| Formula | Space group | System | Method | Remark | Result |
|---|---|---|---|---|---|
| Ir7In | Fm-3m | - | MACE-MPA-0 (machine-learned potential) | - | lowest zone-center optical phonon frequency (negative if imaginary) 62.97 cm-1 |
| β-PbO | Pbcm | at 0.5 GPa | HSE06+D3 | - | effective mass of electrons 0.35 m_0 |
| KHgCl3 | Pm-3m | - | HSE12s | doubtful | theoretical band gap 0.91 eV |
| TaSnS2Se2 | P-3m1 | - | r²SCAN+rVV10 | - | enthalpy of formation -0.73 eV/atom |